Calculated properties

When monoclinic InGaAl₂N₄ in C2/m is calculated with HSE06, the calculated VBM–CBM gap is 3.38 eV. When trigonal Ba₃TaNbTiO₉ in P3m1 is calculated with HSE06, the calculated VBM–CBM gap is 0.00 eV. When a (001)-oriented surface of monoclinic V₁₀Mn in C2/m (4.9 Å film) is calculated with r2SCAN+rVV10 (remark: doubtful), the calculated VBM–CBM gap is 0.00 eV. When hexagonal Zr₃O in P6₃22 is calculated with SG4, the calculated VBM–CBM gap is 0.00 eV.